rVV10 predicts that W$_3$TeSe$_8$ (R$\bar{3}$m) has a cell volume per atom of 24.0 Å3/atom. SevenNet-l3i5+D3(BJ) (machine-learned potential) gives Bi4Se3STe2 (Pm) a cell volume per atom of 29.8 Å3/atom.